DFT results

Within DFT-r2SCAN, MgZn7 (Fm-3m) is found to have a field gradient Vzz (Mg) of 0.00 ×10²¹ V/m².